Calculated properties

formula, case, theory, remark, result
low quartz (SiO₂), "Cuᵢ–C(Si) complex, charge +1, C2 symmetry, local vibrational mode: the 3rd highest of 4, in a phonon gap", HSE06 at r2SCAN's lattice, "its lab check passed, but had no case like this; the structure may be metastable in r2SCAN", ν_harm 954 cm^-1
diamond cubic Si, "Oᵢ–Te(Si) complex, charge 0, Cs symmetry, local vibrational mode: the 2nd highest of 2, mostly of atoms other than the defect's O", PBEsol at r2SCAN's lattice, -, harmonic frequency calculated in the 64-atom host supercell with one k-point 622 cm^-1